formula, space group, case, method, result
ThSe3, P21/m, -, r2SCAN and r2SCAN+rVV10, static k value 10
Ca2ZnMoO6, P21/c, at 300 K, r2SCAN, "κL,a 3.2 W/mK; κL along b 3.0 W/mK; κ_lat (c axis) 3.5 W/mK"